According to r²SCAN, ordered Mo$_{0.5}$W$_{0.5}$TlO$_4$ in #71 has a density of 8.566 g/cm³, a mean distance to the nearest neighbour of 1.971 Å, a lattice constant a of 6.249 Å, a lattice constant b of 7.055 Å, a lattice constant c of 7.181 Å and a mean distance from Mo to its 6 nearest neighbours of 2.008 Å.